{"compound": "Zr3AlC", "space_group": "Cmcm", "method": "DFT-r2SCAN", "Wulff shape elongation": 1.07, "flatness of the minimum-surface-energy crystal shape": 1.12, "fraction of the Wulff shape covered by the predominant {hkl} family [%]": 27.6, "Wulff-shape surface energy Σγ_hkl A_hkl/ΣA_hkl [J m-2]": 1.96, "5 nm particle formation energy [eV/atom]": -0.397, "Wadell sphericity of the Wulff polyhedron": 0.94}
{"compound": "monoclinic Sc₂Ta₂C₃", "space_group": "C2/m, #12", "system": "(311̄) face", "method": "DFT-r2SCAN", "remark": "on (31−1), N next to Ta, H to Sc and Ta", "r2SCAN activation energy for dissociation of adsorbed NH₃ [eV]": 0.61, "r2SCAN transition-state energy for NH₃ dissociation [eV]": -0.259}
{"compound": "C14 TiMn₂", "method": "DFT-r2SCAN", "lowest antisite pair formation energy [eV]": 1.19}
{"compound": "Ca11Pt4In9", "space_group": "Cmmm", "method": "DFT-r2SCAN", "shear modulus G [GPa]": 20, "E [GPa]": 53}